DFT results

LDA run on w-Al0.67Sc0.33N:Y with Y at 12.5% of cation sites, cell and ions relaxed to zero stress, single Al26Sc16Y6N48 SQS cell (remark: not checked against measurements) finished: cell parameter a = 3.352 Å, c-axis lattice constant = 4.902 Å
GGA-PBEsol run on 2×1-reconstructed (100) face of silicon with one hydrogen atom chemisorbed on every dimer atom, band of the Si-H stretch of SiH bonded to three Si (one mode per cell) at the reacting site before the step Si-H* + HfCl4 → Si-Cl* + HfHCl3, simulation cell of 1.2 nm² finished: avg. bond length (stretching bonds) = 1.506 Å
GGA-PBEsol run on wurtzite-type GaN with Sc substituting 16.7% of the cations in c-axis-oriented columns, fully relaxed Ga40Sc8N48 supercell (remark: the same calculation in HSE06 missed its lab check) finished: calculated band-gap energy (counting any defect levels) = 2.31 eV
r²SCAN+rVV10 run on 180° DW on (100) in o-Hf0.75Zr0.25O2 (Pca21), with the tetragonal pattern reversed and the polar layers in register, cations ordered with one Zr in each 12-atom cell (remark: not checked against measurements) finished: calculated band-gap energy (of a single domain, on the supercell's k-mesh) = 4.70 eV, calculated band-gap energy (with the walls, on the supercell's k-mesh) = 4.52 eV, ΔEv (relative to single domain) = 0.17 eV, conduction band edge relative to a single domain's = -0.01 eV
r²SCAN run on ZrHfO4 (space group Pc, no. 7), oxygen divacancy (V_O–V_O), ordered alloy, ground-state structure in each charge state (remark: not checked against measurements) finished: Ω_rel at q = 0 = -4.1 Å3, dE_f/dε for biaxial strain in the (001) plane, tension positive, q = 0 = 15 meV/%, strain coefficient of the formation energy for uniaxial stress along [100], tension positive, charge state q = 0 = 13 meV/%
r²SCAN run on a-In–Ga–Zn–O with cation ratio In:Ga:Zn = 5:1:6, O atom (bonded to 1 In and 3 Zn; 2.82 Å from the defect) at interstitial H (charge -1; as H on metal; nearest metals In at 2.1 Å, In at 2.2 Å, In at 2.2 Å, In at 2.9 Å and Zn at 2.9 Å) (remark: such values missed their lab check; a learned potential made the glass; usually not the lowest form at this charge) finished: ¹⁷O quadrupolar coupling constant C_Q = -3.19 MHz, asymmetry parameter η of the electric field gradient tensor = 0.57
RPBE//r²SCAN+rVV10 run on amorphous InGaZnO4 with 6.9 OH per nm², reaction O-H* + O-AlMe2* → (O)2AlMe* + CH4 (later ligand exchange; following O-H* + AlMe3 → O-AlMe2* + CH4; the grafted Al is bonded to one O and one OH of the surface), 1.16 nm² cell (remark: r2SCAN+rVV10 missed its lab check on barriers; one patch of a glass that a learned potential made) finished: E_act = 1.35 eV, energy barrier of the reverse surface reaction, from adsorbed products = 1.90 eV
r²SCAN run on O interstitial defect in amorphous Ga2O3, site where the 0 charge state forms a peroxide anion, each O coordinated to two Ga, at 1.95 and 1.97 Å for one O and 1.91 and 2.03 Å for the other (remark: a learned potential made the glass; not checked against measurements, and a related check on crystals missed; the RPA puts such levels lower in energy; one site in one model) finished: charge-state transition level (0/−2) under the CBM = 1.44 eV